Simulation summary

compound & case & method & remark & stable defect charge from VBM to CBM of amorphous InGaZnO4 [e] \\
\hline
Hf-on-Ga substitutional defect near the amorphous HfO2/amorphous InGaZnO4 heterointerface & 6.1 Å into the amorphous InGaZnO4 from interface 1, at a site bonded to 4 O & DFT-r2SCAN & one site in one model; shallow levels aren't counted & 1 \\
Ga-on-Si substitutional defect near the amorphous SiO2/amorphous InGaZnO4 heterointerface & 1.0 Å into the amorphous SiO2 from interface 2, at a site bonded to 4 O & DFT-r2SCAN & one site in one model; shallow levels aren't counted & -1 \\